Lu-substituted wurtzite Al0.67Sc0.33N (16.7% cation-site substitution), stress-free, one quasi-random Al24Sc16Lu8N48 cell | r²SCAN+rVV10 | effective coordination number of N: 3.7 | average first-shell bond length of N: 1.990 Å
RhCl(CO)2* + H* → Rh(CO)2* + HCl* step on the (111) surface of Rh | r²SCAN+rVV10//rev-vdW-DF2 (remark: the same calculation in rev-vdW-DF2 missed its lab check; no saddle, and the path may rise further; the slab's lower magnetic state isn't used) | energy barrier of the proposed pathway from the isolated adsorbed reactants: 1.99 eV